Simulation summary

With ωB97M-V/SMD//B3LYP-D4, we obtain for the Si-O hydrolysis step in acidic wet etching of SiO2 (modeled by the Si(OH)3-OSiH3 cluster) with aqueous H3O⁺ (4 further explicit waters, etchant at 1 mol/L, associative path) (remark: this method missed its lab check; in ωB97M-V/SMD it lies below a neighboring minimum, so is no barrier from that side; probably too high, as the hydronium must stay beside the bond) an activation free energy from the separated reactants to the first transition state (Si–O bond formation) at 25 °C of 61.6 kJ mol⁻¹ and a ΔG of TS2 vs. separated reactants (H transfer, 25 °C) of 80.9 kJ mol⁻¹. With r2SCAN with half a core hole, we obtain for an O atom (neighbours Zn at 2.01 Å (which has 4 O), In at 2.14 Å (5 O), In at 2.14 Å (5 O), In at 2.37 Å (5 O)) in a-In–Ga–Zn–O with cation ratio In:Ga:Zn = 2:1:3 (defect-free, quenched sample 2, 1 eV broadening, energy scale calibrated to ZnO's measured peak) (remark: not checked against measurements; a learned potential made the glass) an oxygen K-edge photoabsorption cross section at peak 1 of 2 of 1.22 Mb and an O K-edge XANES peak height (absolute cross section, 2nd of 2 peaks) of 1.00 Mb. Calculations on C on N's site next to a vacancy of N in BN [F-43m] (charge -1, spin 1/2, about Cs symmetry, nucleus: N with 4 B at 1.53 to 1.58 Å, 4.01 Å from the atom with the most spin, mean of 2 alike) with DD-PBE0 on HSE06 geometries yield an isotropic ¹⁴N hfcc of 9.59 MHz, an axial part b of the ¹⁴N hyperfine interaction (A∥ = a_iso + 2b) of 1.04 MHz, an e²Qq/h (¹⁴N) of 0.33 MHz and a spin-up minus spin-down electron count in the atom's Voronoi cell of 0.019 electrons. Calculations on the etch step (*Si)(*SiH)2SiI + I(g) → (*SiH)2SiI2 + *Si• (I• breaking the Si-Si back bond) on Si(110) with one H on each top Si atom (1.25 nm² cell) with r2SCAN+rVV10 (remark: not checked against measurements; without the halogen atom's spin-orbit coupling) yield an energy of adsorption before the reaction step (negative if bound) of -0.54 eV and an energy change from the separated reactants to the product of -0.38 eV. Calculations on interstitial-type H defect near the interface of an orthorhombic Hf0.5Zr0.5O2(100) layer on non-crystalline SiO2 (6.4 Å into the amorphous SiO2 from interface 1, bonded to 1 O at charge +1, bonded to 1 Si at charge -1, Fermi level at the VBM of orthorhombic Hf0.5Zr0.5O2, against H2 molecules) with hybrid DFT (HSE06) (remark: one site in one model; the H stays a proton, with its electrons on the stack's own atoms; not checked against measurements) yield a ΔH_f (q = 0) of 2.29 eV. Calculations on RuO4* → RuO3* + O* on Ru(10-15) already carrying 5.9 × 10¹⁴ Si adatoms/cm² (1.35 nm² cell) with harmonic transition-state theory on r2SCAN+rVV10//rev-vdW-DF2 (remark: the same calculation in rev-vdW-DF2 missed its lab check on clean surfaces' barriers; the barrier may be far too high, as the top wasn't joined to the reactant; no saddle, as the path falls straight to the products; may be too fast, as any rise to the separated fragments isn't counted) yield a log10 of the forward rate constant in s⁻¹ at 200 °C of 11.4, a log10 of the forward rate constant in s⁻¹ at 300 °C of 11.7, a log10 of the forward rate constant in s⁻¹ at 400 °C of 11.8 and a log10 of the reaction probability per gas-surface collision at 300 °C of 0.0. With HSE06 ΔSCF on r2SCAN+rVV10 geometries, we obtain for a surface F atom (bonded to Al; 0.1 Å below the adsorbate-free surface's top heavy atom; F-Al 1.68 Å) beside intact adsorbed HCl on (0001) surface of AlN with three fluorine atoms for every four outermost aluminum atoms (coverage 1.00 per nm²) (remark: its lab check passed, but had no case like this; the slab has an unscreened polarization field; the slab's own field lowers the top's lines by roughly 0.55 eV against the substrate's; at best metastable, as a reacted form is lower; a bond of the surface opens) a F 1s binding energy (referenced to the vacuum level of the adsorbate-free surface, calibrated to one measured line) of 690.80 eV. Calculations on BaSnO3 [Pm-3m] (cubic perovskite structure, in tension along [100], other stresses relaxed) with DFT (r2SCAN) yield a transverse strain ε_⊥ orthogonal to [010] and the load under an applied tensile strain of 1% of -0.2 %, a transverse strain ε_⊥ orthogonal to [010] and the load under an applied tensile strain of 2.5% of -0.6 % and a transverse strain ε_⊥ orthogonal to [010] and the load under an applied tensile strain of 5% of -1.1 %. Calculations on the band of the rock of CH3 bonded to Si (mixed with the antisymmetric Si-C stretch of CH3 bonded to Si; the 3rd highest in wavenumber of 3 such; 2 modes per cell) at the reacting site after the step O-H* + SiMe3(NMe2) → O-SiMe3* + HNMe2 on α-cristobalite SiO2(101) with 2.4 OSiMe3 and 2.4 OH per nm² (1.6 nm² cell) with r2SCAN+rVV10 (remark: such values missed their lab check in r2SCAN+rVV10; one of several forms of this termination; the product may have lower forms; less sure, as it couples to atoms that were held) yield an intensity-weighted harmonic frequency ΣI_iω_i/ΣI_i of 677 cm^-1 and a harmonic wavenumber with deuterium substituted for hydrogen of 519 cm^-1. With DD-PBE0 on HSE06 geometries, we obtain for the v_Mg-Sc_Mg associate in magnesium oxide (MgO) (charge 0, spin 1/2, about Cs symmetry, nucleus: O with 6 Mg at 2.08 to 2.14 Å, 2.93 Å from the atom with the most spin) (remark: HSE06, which gave the structure, may spread the hole too far) an isotropic hyperfine interaction with the oxygen-17 nucleus of -2.89 MHz, an anisotropic ¹⁷O hyperfine coupling constant b (A∥ = a + 2b) of -4.57 MHz, a ¹⁷O C_Q of -0.70 MHz and a spin-up minus spin-down electron count in the atom's Voronoi cell of 0.024 electrons. With HISS, we obtain for an O vacancy with added N near the interface of Al2O3 on As-terminated In0.5Ga0.5As(001) (1.0 Å into the amorphous Al2O3 from interface 1, the upper As-terminated (001) face of In0.5Ga0.5As against Al2O3) (remark: one site in one model; one charge is only metastable; the same calculation in HSE06 missed its lab check) a thermodynamic charge-state transition energy (+1/-1) from the valence band top of In0.5Ga0.5As of -0.25 eV and a thermodynamic charge-state transition energy (0/-1) from the valence band top of In0.5Ga0.5As of -0.61 eV. With optB86b-vdW on r2SCAN geometries, we obtain for Na diffusing by the vacancy mechanism in dititanium nitride (Ti2N) [No. 136] (on Ti's site, paired with a vacancy of Ti) (remark: not checked against measurements; activation energies built on it missed their lab check) a migration barrier E_m (∥ [001]) of 2.24 eV, an upper-bound activation energy for migration in three dimensions of 2.50 eV and a peak energy of the highest impurity–vacancy exchange step, measured from the most strongly bound impurity–vacancy pair of 0.81 eV. Calculations on an In atom (bonded to 5 O; to 6 O without the defect; 2.47 Å from the defect) at an O vacancy (charge 0; the missing O was bonded to 2 In and 2 Zn; nearest metals In at 1.5 Å, Zn at 2.0 Å, In at 2.5 Å, Zn at 2.5 Å and Zn at 3.3 Å) in amorphous In-Zn oxide (In:Zn = 1:5) with HSE06 on r2SCAN geometries (remark: such values missed their lab check, which had only other elements; a learned potential made the glass; includes a lasting rearrangement of the glass) yield a C_Q(¹¹⁵In) of -218 MHz. With DFT (r2SCAN), we obtain for substitutional Si on an Al site near the amorphous Al2O3/amorphous SiO2 interface (4.9 Å into the amorphous Al2O3 from interface 2, at a site bonded to 5 O) (remark: one site in one model; a metastable level in HSE06; the glass itself may hold the carrier; includes a wider rearrangement of the stack; the same calculation in HSE06 missed its lab check) an ε(+1/0) − E_VBM, a-Al2O3 of 4.30 eV. Calculations on a surface O atom (bonded to 2 H and Ga; donating an H bond to O; 0.2 Å below the adsorbate-free surface's top heavy atom) beside reacted HCOOH (split into CHO2 (on Ga) and H (on O)) on hydroxyl-covered β-Ga2O3(010) slab with 5.8 terminal and 5.8 bridging OH per nm² of surface (coverage 0.73 per nm²) with r2SCAN ΔSCF on r2SCAN+rVV10 geometries (remark: its lab check passed, but had no case like this; other products may be lower) yield an O 1s binding energy (referenced to the vacuum level of the adsorbate-free surface, calibrated to one measured line) of 538.53 eV, an O 1s CLS relative to the substrate component of 2.79 eV, an initial-state contribution to the O 1s core-level shift relative to the substrate peak of 1.38 eV and a final-state (screening) contribution to the O 1s binding energy shift from the substrate line of 1.41 eV. With r2SCAN on HSE06 geometries, we obtain for Mo_i in 4H-silicon carbide [No. 186] (4H polytype, charge +1, spin 1/2, about C3v symmetry, nucleus: Si with 4 C at 1.78 to 2.06 Å and 1 Mo at 2.19 Å, 2.19 Å from the atom with the most spin, mean of 3 alike) a spin-up minus spin-down electron count in the atom's Voronoi cell of 0.016 electrons. Calculations on perovskite-type BaTiO3 in which lanthanum replaces 1 of the barium atoms and scandium replaces 1 of the titanium atoms in 8 formula units (one quasi-random cell, stress-free) with r2SCAN+rVV10 (remark: not checked against measurements) yield a total energy minus the combined energy of 0.875 BaTiO3 and 0.125 LaScO3, each in the perovskite structure of -14.9 meV per formula unit. With HSE06 on r2SCAN geometries, we obtain for an O atom (bonded to 3 In and 1 Zn; 3.76 Å from the defect) at an O vacancy holding one H (charge -1; as H on metal; the missing O was bonded to 1 In and 3 Zn; nearest metals Zn at 1.3 Å, In at 2.0 Å, Zn at 2.1 Å, Zn at 2.3 Å and Zn at 3.1 Å) in a-InZnO (In:Zn = 1:3) (remark: such values missed their lab check; a learned potential made the glass; it may ionize in a larger cell; metals trap two of the electrons, and in HSE06 such forms are almost never as stable as charge +1) a ¹⁷O quadrupolar coupling constant C_Q of 1.79 MHz. With RPBE//rev-vdW-DF2, we obtain for the reaction Ru(C6H6)(chd)* → Ru(chd)* + C6H6* on Al-terminated RuAl(100) precovered with 6.2 CH3 per nm² (1.61 nm² cell, chd: 1,3-cyclohexadiene) (remark: the clean surface's value is doubtful) a TS energy shift, covered minus clean surface, gas-referenced of 1.55 eV. With rev-vdW-DF2, we obtain for the reaction H2O* → OH* + H* on Mo(321) precovered with 1.2 C6H6 per nm² (1.67 nm² cell) (remark: this method missed its lab check on clean surfaces' barriers; the clean surface's cell may differ in width) a TS energy shift, covered minus clean surface, gas-referenced of 0.04 eV. With rev-vdW-DF2, we obtain for subsurface P_i beneath Co/Si-terminated CoSi2(110) (1.2 P atoms/nm², most stable site up to 2.15 Å deep) a ν_min(P) (lowest of 3 modes, fixed host) of 302 cm^-1, a frequency ν of the second stiffest of the three localized P modes with the host held fixed of 313 cm^-1 and a P vibrational frequency (highest of three modes, frozen lattice) of 354 cm^-1. With rev-vdW-DF2, we obtain for H2O2* on CO-precovered Ir(111), 7.8 CO nm⁻² (1.03 nm² cell) a Bader net charge Q_ads of 0.06 e, an adsorption-induced work function change of -0.47 eV and a wavenumber of the stiffest harmonic adsorbate mode of 3518 cm^-1. Calculations on the reaction SiH2(NEt2)2 → SiH2(NEt2)* + NEt2* (dissociative adsorption) on bare α-Al2O3(0001) (1.37 nm² cell) with r2SCAN+rVV10 (remark: charges from the smooth valence density) yield a total Bader charge of the atoms that came from the gas, with the products adsorbed of 0.04 e. With rev-vdW-DF2, we obtain for the reaction Ta((CH3)3CN)(N(CH3)2)3(NH3)* → Ta((CH3)3CN)(N(CH3)2)2(NH3)* + N(CH3)2* on N-terminated ε-TaN(10-11) (remark: this method missed its lab check; a pose with a barely broken bond is lower) an activation barrier relative to the adsorbed reactant of 0.00 eV. With RPBE, we obtain for the Ti_Mo-O_S associate in 2H-molybdenum disulfide (2H polytype, at the measured lattice, charge 0, Cs symmetry) a d(O–Ti) at the defect of 2.010 Å. With DFT (r2SCAN), we obtain for wurtzite AlN with Ca on 25% of the cation sites and Ge on 25% of the cation sites (stress-free, one quasi-random Al24Ca12Ge12N48 cell, lowest unconstrained path found for polarization reversal in 48 formula units) (remark: not checked against measurements) a ferroelectric switching barrier of 41.6 meV per formula unit. Calculations on a Zn atom (bonded to 4 O; 3.02 Å from the defect) at an O vacancy holding one H (charge -1; as H on metal; the missing O was bonded to 2 Ga and 1 Zn; nearest metals Ga at 1.4 Å, Ga at 2.0 Å, Zn at 2.0 Å, Ga at 3.3 Å and Ga at 3.5 Å) in a-GaZnO (Ga:Zn = 1:1) with DFT (r2SCAN) (remark: such values missed their lab check; a learned potential made the glass; metals trap two of the electrons; includes a lasting rearrangement of the glass) yield a C_Q(⁶⁷Zn) of -10.9 MHz and an EFG asymmetry parameter η of 0.63. With DFT (LDA), we obtain for rutile TiO2 with 1 Ti replaced by In and 1 by P in a supercell of 16 formula units (lowest arrangement found, stress-free, space group Cm, the ideal rutile cell's axes a ≤ b, single domain at 0 K and fixed strain) (remark: the same calculation in r2SCAN+rVV10 missed its lab check; the cell is polar, so this may be a frozen ferroelectric's response; undoped rutile TiO2 comes out much too soft) an isotropic average of the static dielectric tensor of 150, an a-axis static dielectric constant of 156, a static permittivity in the b direction of 156 and a static relative permittivity along the c axis of 139. With DD-r2SCAN, we obtain for Al_Ti in rutile titanium dioxide (net spin 2 μB at charge +1 and 1 μB at charge 0) (remark: depends on the cell's size) a generalized coordinate change ΔQ, charge states +1/0 of 3.48 amu^½ Å and a maximum atomic displacement between charge states +1 and 0 of 0.24 Å. Calculations on interstitial H near the interface of amorphous Al2O3 on SnO(001) (4.9 Å into the amorphous Al2O3 from interface 2, bonded to 1 O at charge +1, bonded to 2 Al at charge -1) with HSE06+D3(BJ) (remark: one site in one model; its depth differs with its charge; this method missed its lab check) yield an effective correlation energy U (negative for negative-U behavior), charge state 0 of -2.75 eV. With ωB97M-V/SMD//B3LYP-D4, we obtain for breaking of the Si-N bond of Si(NH2)2-NH in the cyclic cluster Si(NH2)2NH(SiH2NH)3 (Si3N4 model) by the F⁻ anion in aqueous medium (3 further explicit waters, etchant at 1 mol/L, associative path) (remark: this method missed its lab check) a ΔG(separated reactants → Si-N cleavage TS3) at 25 °C of 83.5 kJ mol⁻¹ and a Gibbs free energy of the product complex relative to the separated reactants at 25 °C of 6.1 kJ mol⁻¹. Calculations on the reaction SiH4(g) → SiH3* + H* (dissociative adsorption; SiH3 goes to the As atom and H to the In atom) at a threefold atom at the trench's edge and the dimer atom that it bears (bare In and bare As) on clean β2(2×4) reconstruction of InAs(001) (2.96 nm² cell) with RPBE//r2SCAN+rVV10 (remark: r2SCAN+rVV10 missed its lab check on barriers) yield a ΔE‡ (from the adsorbed state) of 1.07 eV, a saddle-point energy relative to the separated reactants of 1.28 eV, a backward reaction barrier of 1.19 eV and an E_a,overall (largest energy increase from any state to a later one) of 1.28 eV.